Simulation summary

## AlN(0001), with NH2 on three in four of the top Al atoms and NH3 on the rest, reaction N-H* + MoO2(acac)2 → N-MoO(OH)(acac)2* (MoO2(acac)2 = bis(acetylacetonato)dioxomolybdenum), 1.00 nm² cell
r2SCAN+rVV10 results
remark: not checked against measurements; other bonds change too; the polar slab has an unscreened field
ΔE, separated reactants → adsorbed products, annealed surface: -0.67 eV

## carbon (C) (Fd-3m), H-vacancy pair (H_{i}–Va_{C}), charge -2, spin 1/2, about Cs symmetry, nucleus: C with 1 H at 1.10 Å and 3 C at 1.51 to 1.52 Å, 2.71 Å from the atom with the most spin
DD-PBE0 on HSE06 geometries results
isotropic ¹³C hyperfine coupling constant: -7.40 MHz
axial component b of the carbon-13 hyperfine tensor (A∥ = a + 2b): -0.61 MHz
integrated spin magnetization in the atom's Voronoi volume: -0.001 electrons

## acac adsorbed on Mo(110), acac: acetylacetonate
optB88-vdW//rev-vdW-DF2 results
remark: the same calculation in rev-vdW-DF2 missed its lab check
E_form (ref. CH4(g), H2O(g), H2(g)): 2.09 eV

## gas-phase reaction HfCpBr3 → HfCpBr2 + Br
PBE0-D3(BJ) results
Hf-Br bond distance to the departing ligand in the reactant complex: 2.489 Å
summed Wiberg-Mayer bond order to the departing ligand: 1.05
inverse compliance constant of the breaking bond: 192 N/m
Bader charge of the leaving ligand in the reactant: -0.61 e
electronic dissociation energy to unrelaxed fragments: 468 kJ/mol